DFT results

[r2SCAN+rVV10] EuPo (space group Fm-3m): density ρ = 8.08 g/cm³, E_compound − E_competing phases = -283 meV atom⁻¹, cohesive energy Ec = 4.10 eV per atom, electronic density of states at the Fermi level N(EF) = 0.13 per eV per atom
[r2SCAN+rVV10] rock salt LiI, non-spin-polarized: density ρ = 4.19 g/cm³, cohesive energy Ec = 2.90 eV per atom [observed: LiI (Fm-3m): density 4.1 g/cm³, cohesive energy 536.62 kJ/mol (standard enthalpy of atomisation at 298 K)]
[r²SCAN] Ga2MnKAs (space group P4/mmm): density ρ = 4.68 g/cm³, E_compound − E_competing phases = 26 meV atom⁻¹, cohesive energy Ec = 2.94 eV per atom, electronic density of states at the Fermi level N(EF) = 0.17 per eV per atom
[r²SCAN] Ir2Ti3Si3 (space group Cmcm): density ρ = 8.58 g/cm³, E_compound − E_competing phases = 80 meV atom⁻¹, cohesive energy Ec = 6.21 eV per atom, electronic density of states at the Fermi level N(EF) = 0.60 per eV per atom
[r2SCAN+U] VCrF4 (space group P2_1/c): density ρ = 4.23 g/cm³
[r²SCAN] MgCaSi (space group Pnma): density ρ = 2.25 g/cm³, E_compound − E_competing phases = -80 meV atom⁻¹, cohesive energy Ec = 3.33 eV per atom
[r2SCAN+rVV10] HgLuTlSe3 (space group Cmcm): density ρ = 8.40 g/cm³, E_compound − E_competing phases = 55 meV atom⁻¹, cohesive energy Ec = 3.69 eV per atom
[r2SCAN+rVV10] In3AlAs2P2 (space group Pmc21): density ρ = 4.79 g/cm³, E_compound − E_competing phases = 26 meV atom⁻¹, cohesive energy Ec = 3.54 eV per atom
[r²SCAN] PuNpB8 (space group Cmmm): density ρ = 9.18 g/cm³, E_compound − E_competing phases = 1 meV atom⁻¹, cohesive energy Ec = 6.31 eV per atom, electronic density of states at the Fermi level N(EF) = 0.47 per eV per atom
[r2SCAN+rVV10] CuEuTeF (space group P4/nmm): density ρ = 7.60 g/cm³, cohesive energy Ec = 4.56 eV per atom
[r²SCAN] AlMnSi (space group Fdd2), non-spin-polarized: density ρ = 5.11 g/cm³, cohesive energy Ec = 4.06 eV per atom
[GGA-PBE] Na3BS3 (space group Cc): density ρ = 1.82 g/cm³, E_compound − E_competing phases = 26 meV atom⁻¹, cohesive energy Ec = 3.60 eV per atom